First-principles data

Q: What does DFT (r2SCAN) give for an O atom (bonded to 3 In and 2 Zn; to 3 In and 1 Zn without the defect; 2.79 Å from the defect) at an O vacancy holding two H (charge 0; as two H on metals; the missing O was bonded to 3 In and 1 Zn; nearest metals In at 2.1 Å, In at 2.1 Å, Zn at 2.3 Å, In at 2.5 Å and Zn at 2.9 Å) in a-In–Ga–Zn–O with cation ratio In:Ga:Zn = 3:1:1 (remark: not checked against measurements; a learned potential made the glass; with the core hole its sign may differ)?
A: The O 1s XPS binding energy shift (initial-state approximation) referenced to the mean of all O sites in the defect-free film is 0.24 eV and the initial-state ΔBE(O 1s) vs. the same atom without the defect is 0.08 eV.

Task: estimate the DFT (r2SCAN) result for an O atom (bonded to 3 Ga and 1 Zn; 2.90 Å from the defect) at an O vacancy (charge 0; the missing O was bonded to 3 Ga and 1 Zn; nearest metals Ga at 1.4 Å, Ga at 1.8 Å, Zn at 2.6 Å, Ga at 2.8 Å and Ga at 3.5 Å) in amorphous Ga-Zn-O with Ga:Zn = 5:1 (remark: not checked against measurements; a learned potential made the glass; includes a lasting rearrangement of the glass; with the core hole its sign may differ).
Answer: O 1s XPS binding energy shift (initial-state approximation) referenced to the mean of all O sites in the defect-free film -0.06 eV and initial-state ΔBE(O 1s) vs. the same atom without the defect -0.12 eV

Task: estimate the DFT (r2SCAN) result for an O atom (bonded to 2 In, 1 Ga and 1 Zn; 2.76 Å from the defect) at an O vacancy holding two H (charge 0; as two H on metals; the missing O was bonded to 1 In, 1 Ga and 1 Zn; nearest metals Zn at 1.8 Å, Ga at 2.1 Å, In at 2.6 Å, Ga at 3.1 Å and Ga at 3.2 Å) in a-In–Ga–Zn–O with cation ratio In:Ga:Zn = 1:2:1 (remark: not checked against measurements; a learned potential made the glass; with the core hole its sign may differ).
Answer: O 1s XPS binding energy shift (initial-state approximation) referenced to the mean of all O sites in the defect-free film -0.17 eV and initial-state ΔBE(O 1s) vs. the same atom without the defect -0.05 eV

Task: estimate the DFT (r2SCAN) result for an O atom (bonded to 1 In, 1 Ga and 2 Zn; 2.88 Å from the defect) at an O vacancy holding one H (charge +1; as H on metal; the missing O was bonded to 2 In and 1 Ga; nearest metals In at 2.1 Å, In at 2.3 Å, Ga at 2.7 Å, Zn at 3.0 Å and Ga at 3.2 Å) in amorphous In-Ga-Zn oxide (In:Ga:Zn = 2:1:3) (remark: not checked against measurements; a learned potential made the glass; includes a lasting rearrangement of the glass; without the cell's charged background, about 0.2 eV higher per unit of positive charge; with the core hole its sign may differ).
Answer: O 1s XPS binding energy shift (initial-state approximation) referenced to the mean of all O sites in the defect-free film 0.50 eV and initial-state ΔBE(O 1s) vs. the same atom without the defect 0.39 eV

Task: estimate the DFT (r2SCAN) result for an O atom (bonded to 1 In and 2 Ga; 3.01 Å from the defect) at an O vacancy holding one H (charge +1; as H on metal; the missing O was bonded to 4 Ga; nearest metals Ga at 1.9 Å, Ga at 2.1 Å, Ga at 2.5 Å, Ga at 2.7 Å and Ga at 3.0 Å) in amorphous In-Ga oxide (In:Ga = 1:5) (remark: not checked against measurements; a learned potential made the glass; the structure isn't a minimum in HSE06; includes a lasting rearrangement of the glass; without the cell's charged background, about 0.2 eV higher per unit of positive charge; with the core hole its sign may differ).
Answer: O 1s XPS binding energy shift (initial-state approximation) referenced to the mean of all O sites in the defect-free film -0.61 eV and initial-state ΔBE(O 1s) vs. the same atom without the defect -0.26 eV

Q: What does DFT (r2SCAN) give for an O atom (of a hydroxyl; neighbours Ga at 1.96 Å (which has 5 O), In at 2.18 Å (6 O), Zn at 2.33 Å (5 O); H at 0.974 Å; 0.97 Å from the defect) at interstitial H (charge -1; as a hydroxyl; nearest metals Zn at 2.4 Å, Zn at 2.4 Å, Zn at 2.4 Å, Ga at 2.6 Å and In at 2.7 Å) in a-In–Ga–Zn–O with cation ratio In:Ga:Zn = 5:1:6 (remark: not checked against measurements; a learned potential made the glass; it may ionize in a larger cell; metals trap two of the electrons, and in HSE06 such forms are almost never as stable as charge +1; includes a lasting rearrangement of the glass; without the cell's charged background, about 0.2 eV higher per unit of positive charge; with the core hole its sign may differ)?
A: The O 1s XPS binding energy shift (initial-state approximation) referenced to the mean of all O sites in the defect-free film is 1.01 eV and the initial-state ΔBE(O 1s) vs. the same atom without the defect is 1.14 eV.

Task: estimate the DFT (r2SCAN) result for an O atom (bonded to 1 In, 1 Ga and 1 Zn; 2.96 Å from the defect) at interstitial H (charge +1; as a hydroxyl; nearest metals Ga at 2.4 Å, Zn at 2.4 Å, Ga at 2.9 Å, Zn at 3.0 Å and In at 3.3 Å) in a-In–Ga–Zn–O with cation ratio In:Ga:Zn = 2:1:2 (remark: not checked against measurements; a learned potential made the glass; without the cell's charged background, about 0.2 eV higher per unit of positive charge; with the core hole its sign may differ).
Answer: O 1s XPS binding energy shift (initial-state approximation) referenced to the mean of all O sites in the defect-free film 0.12 eV and initial-state ΔBE(O 1s) vs. the same atom without the defect 0.04 eV

Q: What does DFT (r2SCAN) give for an O atom (bonded to 3 In and 1 Ga; 3.76 Å from the defect) at an O vacancy (charge +2; the missing O was bonded to 1 In and 2 Ga; nearest metals In at 2.1 Å, Ga at 2.2 Å, Ga at 2.4 Å, Ga at 3.0 Å and Ga at 3.7 Å) in amorphous In-Ga oxide (In:Ga = 1:2) (remark: not checked against measurements; a learned potential made the glass; includes a lasting rearrangement of the glass; without the cell's charged background, about 0.2 eV higher per unit of positive charge; with the core hole its sign may differ)?
A: The O 1s XPS binding energy shift (initial-state approximation) referenced to the mean of all O sites in the defect-free film is -0.39 eV and the initial-state ΔBE(O 1s) vs. the same atom without the defect is -0.12 eV.

Task: estimate the DFT (r2SCAN) result for an O atom (neighbours Ga at 1.83 Å (which has 4 O), Ga at 1.87 Å (4 O), In at 2.20 Å (6 O); 3.54 Å from the defect) at interstitial H (charge -1; as H on metal; nearest metals Zn at 1.6 Å, Zn at 1.8 Å, In at 2.6 Å, Ga at 3.1 Å and Ga at 3.4 Å) in amorphous In-Ga-Zn oxide (In:Ga:Zn = 2:3:1) (remark: not checked against measurements; a learned potential made the glass; usually not the lowest form at this charge; includes a lasting rearrangement of the glass; without the cell's charged background, about 0.2 eV higher per unit of positive charge; with the core hole its sign may differ).
Answer: O 1s XPS binding energy shift (initial-state approximation) referenced to the mean of all O sites in the defect-free film 0.22 eV and initial-state ΔBE(O 1s) vs. the same atom without the defect -0.55 eV

Task: estimate the DFT (r2SCAN) result for an O atom (bonded to 3 In and 1 Zn; 3.42 Å from the defect) at an O vacancy (charge 0; the missing O was bonded to 3 In; nearest metals In at 2.1 Å, In at 2.2 Å, In at 2.8 Å, In at 3.6 Å and In at 3.6 Å) in amorphous In-Ga-Zn oxide (In:Ga:Zn = 10:1:1) (remark: not checked against measurements; a learned potential made the glass; it may ionize in a larger cell; includes a lasting rearrangement of the glass; with the core hole its sign may differ).
Answer: O 1s XPS binding energy shift (initial-state approximation) referenced to the mean of all O sites in the defect-free film -0.40 eV and initial-state ΔBE(O 1s) vs. the same atom without the defect -0.11 eV

Task: estimate the DFT (r2SCAN) result for an O atom (neighbours In at 2.16 Å (which has 5 O), In at 2.18 Å (4 O), In at 2.27 Å (5 O), In at 2.30 Å (6 O); 2.48 Å from the defect) at an O vacancy holding one H (charge +1; as H on metal; the missing O was bonded to 2 In and 1 Ga; nearest metals In at 1.9 Å, Ga at 2.0 Å, In at 2.5 Å, In at 3.4 Å and In at 3.4 Å) in amorphous In-Ga oxide (In:Ga = 2:1) (remark: not checked against measurements; a learned potential made the glass; without the cell's charged background, about 0.2 eV higher per unit of positive charge; with the core hole its sign may differ).
Answer: O 1s XPS binding energy shift (initial-state approximation) referenced to the mean of all O sites in the defect-free film 0.47 eV and initial-state ΔBE(O 1s) vs. the same atom without the defect 0.52 eV

Task: estimate the DFT (r2SCAN) result for an O atom (bonded to 2 Ga and 1 Zn; 2.76 Å from the defect) (the higher in shift of 2 such) at an O vacancy with one H 3.6 Å away (charge -1; as H on metal; the missing O was bonded to 2 Ga and 1 Zn; the metals nearest to the vacant site are Ga at 1.5 Å, Ga at 1.6 Å, Zn at 2.1 Å, Ga at 3.2 Å and Ga at 3.2 Å) in amorphous Ga-Zn-O with Ga:Zn = 2:1 (remark: not checked against measurements; a learned potential made the glass; metals trap two of the electrons; includes a lasting rearrangement of the glass; without the cell's charged background, about 0.2 eV higher per unit of positive charge; with the core hole its sign may differ).
Answer: O 1s XPS binding energy shift (initial-state approximation) referenced to the mean of all O sites in the defect-free film -0.08 eV and initial-state ΔBE(O 1s) vs. the same atom without the defect 0.06 eV

Task: estimate the DFT (r2SCAN) result for an O atom (bonded to 4 In; 2.58 Å from the defect) at an O vacancy with one H 3.7 Å away (charge -1; as H on metal; the missing O was bonded to 2 In and 1 Ga; the metals nearest to the vacant site are In at 2.0 Å, In at 2.0 Å, In at 3.4 Å, In at 3.4 Å and In at 3.5 Å) in amorphous In-Ga-O with In:Ga = 3:1 (remark: not checked against measurements; a learned potential made the glass; metals trap two of the electrons, and in HSE06 such forms are almost never as stable as charge +1; without the cell's charged background, about 0.2 eV higher per unit of positive charge; with the core hole its sign may differ).
Answer: O 1s XPS binding energy shift (initial-state approximation) referenced to the mean of all O sites in the defect-free film 0.04 eV and initial-state ΔBE(O 1s) vs. the same atom without the defect -0.19 eV

Q: What does DFT (r2SCAN) give for an O atom (bonded to 1 In and 3 Zn; 3.10 Å from the defect) at an O vacancy with one H 2.3 Å away (charge -1; as H on metal; the missing O was bonded to 1 In and 3 Zn; the metals nearest to the vacant site are In at 1.5 Å, Zn at 1.7 Å, Zn at 1.9 Å, Zn at 2.4 Å and Zn at 3.4 Å) in amorphous In-Zn-O with In:Zn = 1:1 (remark: not checked against measurements; a learned potential made the glass; it may ionize in a larger cell; metals trap two of the electrons, and in HSE06 such forms are almost never as stable as charge +1; without the cell's charged background, about 0.2 eV higher per unit of positive charge; with the core hole its sign may differ)?
A: The O 1s XPS binding energy shift (initial-state approximation) referenced to the mean of all O sites in the defect-free film is 0.32 eV and the initial-state ΔBE(O 1s) vs. the same atom without the defect is 0.28 eV.

Q: What does DFT (r2SCAN) give for an O atom (bonded to 4 In; 3.08 Å from the defect) at an O vacancy (charge 0; the missing O was bonded to 3 In and 1 Ga; nearest metals In at 1.9 Å, In at 2.1 Å, In at 2.4 Å, Ga at 2.4 Å and Ga at 3.7 Å) in a-In–Ga–Zn–O with cation ratio In:Ga:Zn = 3:2:1 (remark: not checked against measurements; a learned potential made the glass; it may ionize in a larger cell; with the core hole its sign may differ)?
A: The O 1s XPS binding energy shift (initial-state approximation) referenced to the mean of all O sites in the defect-free film is -0.15 eV and the initial-state ΔBE(O 1s) vs. the same atom without the defect is -0.09 eV.

Q: What does DFT (r2SCAN) give for an O atom (bonded to 2 Ga and 1 Zn; 3.55 Å from the defect) at an O vacancy holding one H (charge -1; as H on metal; the missing O was bonded to 1 In, 1 Ga and 1 Zn; nearest metals Ga at 1.5 Å, In at 1.8 Å, Zn at 2.3 Å, In at 3.4 Å and Ga at 3.6 Å) in a-In–Ga–Zn–O with cation ratio In:Ga:Zn = 1:4:1 (remark: not checked against measurements; a learned potential made the glass; metals trap two of the electrons, and in HSE06 such forms are almost never as stable as charge +1; without the cell's charged background, about 0.2 eV higher per unit of positive charge; with the core hole its sign may differ)?
A: The O 1s XPS binding energy shift (initial-state approximation) referenced to the mean of all O sites in the defect-free film is -0.17 eV and the initial-state ΔBE(O 1s) vs. the same atom without the defect is 0.13 eV.

Task: estimate the DFT (r2SCAN) result for an O atom (bonded to 4 Zn; 3.73 Å from the defect) at an O vacancy holding two H (charge +2; as one H on metal and a hydroxyl; the missing O was bonded to 1 Ga and 3 Zn; nearest metals Ga at 1.7 Å, Zn at 2.3 Å, Zn at 2.8 Å, Zn at 3.0 Å and Zn at 3.4 Å) in amorphous Ga-Zn-O with Ga:Zn = 1:2 (remark: not checked against measurements; a learned potential made the glass; without the cell's charged background, about 0.2 eV higher per unit of positive charge; with the core hole its sign may differ).
Answer: O 1s XPS binding energy shift (initial-state approximation) referenced to the mean of all O sites in the defect-free film 0.15 eV and initial-state ΔBE(O 1s) vs. the same atom without the defect 0.24 eV

Task: estimate the DFT (r2SCAN) result for an O atom (bonded to 1 In, 1 Ga and 1 Zn; 2.86 Å from the defect) at an O vacancy holding one H (charge -1; as H on metal; the missing O was bonded to 4 Zn; nearest metals Zn at 1.6 Å, Zn at 1.8 Å, Zn at 1.8 Å, Zn at 2.3 Å and Zn at 3.1 Å) in a-In–Ga–Zn–O with cation ratio In:Ga:Zn = 1:3:6 (remark: not checked against measurements; a learned potential made the glass; metals trap two of the electrons, and in HSE06 such forms are almost never as stable as charge +1; without the cell's charged background, about 0.2 eV higher per unit of positive charge; with the core hole its sign may differ).
Answer: O 1s XPS binding energy shift (initial-state approximation) referenced to the mean of all O sites in the defect-free film 0.02 eV and initial-state ΔBE(O 1s) vs. the same atom without the defect -0.13 eV

Task: estimate the DFT (r2SCAN) result for an O vacancy holding one H (charge +1) in am-In2O3 (remark: not checked against measurements; a learned potential made the glass; without the cell's charged background, about 0.2 eV higher per unit of positive charge; with the core hole its sign may differ; some sites include a lasting rearrangement of the glass).
Answer: ΔBE(O 1s) (initial state, with defect minus without for the same atoms, mean over O at r ≤ 4 Å from the defect, 21-site average) 0.09 eV, lowest of 21 per-site averages of the initial-state O 1s XPS binding energy shift for oxygen within 4 Å of the defect, with respect to the same atoms in its absence -0.09 eV and initial-state O 1s BE shift (avg. over O within 4 Å of the defect vs. same atoms without it, max. of 21 sites) 0.19 eV

Q: What does DFT (r2SCAN) give for an O atom (bonded to 2 In and 1 Ga; 3.21 Å from the defect) at interstitial H (charge +1; as a hydroxyl; nearest metals Ga at 2.5 Å, Ga at 2.5 Å, Ga at 3.3 Å, Zn at 3.4 Å and Ga at 3.5 Å) in amorphous In-Ga-Zn oxide (In:Ga:Zn = 1:3:2) (remark: not checked against measurements; a learned potential made the glass; without the cell's charged background, about 0.2 eV higher per unit of positive charge; with the core hole its sign may differ)?
A: The O 1s XPS binding energy shift (initial-state approximation) referenced to the mean of all O sites in the defect-free film is 0.09 eV and the initial-state ΔBE(O 1s) vs. the same atom without the defect is 0.02 eV.

Task: estimate the DFT (r2SCAN) result for an O atom (of a hydroxyl; neighbours In at 2.22 Å (which has 5 O), In at 2.23 Å (5 O), In at 2.23 Å (6 O); H at 1.019 Å; 1.02 Å from the defect) at interstitial H (charge +1; as a hydroxyl; nearest metals Ga at 2.4 Å, In at 2.6 Å, In at 2.6 Å, In at 2.7 Å and In at 2.9 Å) in amorphous In-Ga-O with In:Ga = 1:1 (remark: not checked against measurements; a learned potential made the glass; without the cell's charged background, about 0.2 eV higher per unit of positive charge; with the core hole its sign may differ).
Answer: O 1s XPS binding energy shift (initial-state approximation) referenced to the mean of all O sites in the defect-free film 1.06 eV and initial-state ΔBE(O 1s) vs. the same atom without the defect 1.50 eV

Task: estimate the DFT (r2SCAN) result for an O atom (bonded to 4 In; 3.92 Å from the defect) at interstitial H (charge -1; as a hydroxyl; nearest metals Zn at 2.5 Å, In at 2.6 Å, In at 2.6 Å, In at 2.7 Å and In at 3.1 Å) in amorphous In-Zn-O with In:Zn = 5:1 (remark: not checked against measurements; a learned potential made the glass; it may ionize in a larger cell; metals trap two of the electrons, and in HSE06 such forms are almost never as stable as charge +1; includes a lasting rearrangement of the glass; without the cell's charged background, about 0.2 eV higher per unit of positive charge; with the core hole its sign may differ).
Answer: O 1s XPS binding energy shift (initial-state approximation) referenced to the mean of all O sites in the defect-free film 0.05 eV and initial-state ΔBE(O 1s) vs. the same atom without the defect 0.01 eV

Task: estimate the DFT (r2SCAN) result for an O atom (bonded to 1 Ga and 3 Zn; 3.59 Å from the defect) at interstitial H (charge -1; as a hydroxyl; nearest metals Zn at 2.4 Å, Ga at 2.4 Å, Zn at 2.5 Å, Zn at 2.7 Å and Zn at 2.7 Å) in amorphous Ga-Zn-O with Ga:Zn = 1:5 (remark: not checked against measurements; a learned potential made the glass; metals trap two of the electrons, and in HSE06 such forms are almost never as stable as charge +1; includes a lasting rearrangement of the glass; without the cell's charged background, about 0.2 eV higher per unit of positive charge; with the core hole its sign may differ).
Answer: O 1s XPS binding energy shift (initial-state approximation) referenced to the mean of all O sites in the defect-free film 0.36 eV and initial-state ΔBE(O 1s) vs. the same atom without the defect 0.17 eV

Task: estimate the DFT (r2SCAN) result for an O atom (bonded to 2 In and 2 Zn; 3.16 Å from the defect) at an O vacancy holding one H (charge -1; as H on metal; the missing O was bonded to 1 In and 3 Zn; nearest metals Zn at 1.5 Å, Zn at 1.9 Å, In at 2.2 Å, Zn at 2.7 Å and Zn at 2.9 Å) in amorphous In-Zn-O with In:Zn = 1:3 (remark: not checked against measurements; a learned potential made the glass; it may ionize in a larger cell; metals trap two of the electrons, and in HSE06 such forms are almost never as stable as charge +1; without the cell's charged background, about 0.2 eV higher per unit of positive charge; with the core hole its sign may differ).
Answer: O 1s XPS binding energy shift (initial-state approximation) referenced to the mean of all O sites in the defect-free film 0.59 eV and initial-state ΔBE(O 1s) vs. the same atom without the defect 0.06 eV